DFT results

When a neutral Cu interstitial in AlSb (F-43m) (32-atom cell) is calculated with DFT-PBEsol, the largest displacement of a host atom is 0.023 Å.

We ran DFT-PBEsol on a neutral O vacancy (next to 1 Si) in Sn3SiO8 (Immm) (36-atom cell) and found that its largest displacement of a host atom is 0.671 Å.